Calculated properties

According to r2SCAN on HSE06 geometries, Ga_Ti in rutile titania [P4_2/mnm] (charge 0, spin 1/2, about C1 symmetry, nucleus: Ti with 6 O at 1.81 to 2.14 Å, 2.14 Å from the atom with the most spin) has a CQ(⁴⁷Ti) of -20.2 MHz and an integrated spin magnetization in the atom's Voronoi volume of -0.018 electrons.
At the ωB97M-V//ωB97X-D3(BJ) level, gaseous HfCl4(OMe2) (name: tetrachloro(dimethyl ether)hafnium) shows a chlorine 3p content of the orbital vacated by vertical electron removal of 99 % and a √⟨r²⟩ of the orbital emptied upon vertical ionization of 2.2 Å.
According to r2SCAN, an O atom (bonded to 1 In and 3 Zn; 2.98 Å from the defect) at an O vacancy holding two H (charge 0; as two H on metals; the missing O was bonded to 1 Ga and 2 Zn; nearest metals Zn at 1.8 Å, Zn at 1.9 Å, Ga at 2.4 Å, Zn at 3.3 Å and Ga at 3.3 Å) in amorphous In-Ga-Zn oxide (In:Ga:Zn = 1:1:4) (remark: not checked against measurements; a learned potential made the glass; with the core hole its sign may differ) has an O 1s binding energy shift without final-state effects, relative to the O average in the defect-free film of 0.21 eV and a defect-induced initial-state shift in the O 1s binding energy of the same atom of 0.19 eV.
According to transition-state theory on optB88-vdW//r2SCAN+rVV10, the reaction [C2H6N]* + Ru(dmbd)(CO)3 → [C2H6N]Ru(dmbd)(CO)2* + CO (Ru(dmbd)(CO)3 = tricarbonyl(2,3-dimethylbutadiene)ruthenium) at a full inhibitor layer of bis(dimethylamino)dimethylsilane (bound by SiMe2(NMe2)2 → SiC4H12N* + C2H6N*; 1.1 per nm²) on clean TiN(100) (1.78 nm² periodic slab, gas held at 10 Pa) (remark: not checked against measurements; from a constrained structure, not a true saddle; its electronic state is in doubt; with estimated vibrations) has an activation energy of the reaction from the adsorbed state, from the local Arrhenius slope at 250 °C of 1.96 eV, a log10 of the rate constant from the adsorbed state in s⁻¹ at 250 °C of -5.8, a decadic logarithm of the reverse reaction rate constant, k in s⁻¹, at 250 °C of 7.5 and a log10 of the reaction probability per impingement at T = 250 °C of -17.3.